dissociation of adsorbed Ir(CH2CHCH2)(CO)3 to adsorbed Ir(CH2CHCH2)(CO)2 and CO on the Ir(111) surface with CH2CHCH2 preadsorbed at a coverage of 3.1 nm⁻², lateral cell area: 1.61 nm²; rev-vdW-DF2; Ir–O distance in the transition state, breaking bond: 2.72 Å; TS imaginary mode frequency with a frozen slab (absolute value): 57 cm-1; Bader charge on the adsorbate in the transition state (net): -0.72 e; ZPE correction to Ea,fwd: -0.05 eV